First-principles data

compound; symmetry; system; method; total spin magnetic moment of the cell [Bohr magnetons]
monoclinic GeN4Si2; Cc, No. 9; neutral Si vacancy defect (site 1 of 2), 28-atom supercell; PBEsol; 4